First-principles data

Compound, Symmetry, Case, Method, Result
MnAs2O6, No. 162, at 600 K, r2SCAN+U, median speed (heat carriers along the best direction) 2.9 km/s; median lifetime (heat carriers along the best direction) 3.7 ps
Mn3SnC, Pm-3m, -, r2SCAN, mean phonon frequency (Mn) 187 cm-1; mean phonon frequency (Sn) 119 cm-1; mean phonon frequency (C) 524 cm-1
La2ScCrS6, P21/c, -, r2SCAN, vibrational free energy (50 K) 37 meV/atom; vibrational free energy (100 K) 34 meV/atom; vibrational free energy (200 K) 18 meV/atom; vibrational free energy (298 K) -8 meV/atom; vibrational free energy (600 K) -129 meV/atom; vibrational free energy (1000 K) -350 meV/atom
Ba3In2O6, No. 139, -, r2SCAN, isochoric specific heat at 298 K 0.325 J/(g K)